Simulation summary

scalar-relativistic CCSD(T) run on an isolated pair of neutral Ne and Ni atoms, lowest electronic state found, relative to the separate atoms (remark: not checked against measurements) finished: interaction energy (1 Å apart) = 40.99 eV, interaction energy (1.1 Å apart) = 24.43 eV, interaction energy (1.2 Å apart) = 14.50 eV, interaction energy (1.3 Å apart) = 8.669 eV, interaction energy (1.4 Å apart) = 5.327 eV, interaction energy (1.5 Å apart) = 3.361 eV
PW6B95-D3(BJ)//ωB97X-D3(BJ) run on vapor-phase NH3 addition to MoO2I2 producing MoO(NH2)(OH)I2 (remark: not checked against measurements) finished: reaction enthalpy at 298 K = 21.9 kJ/mol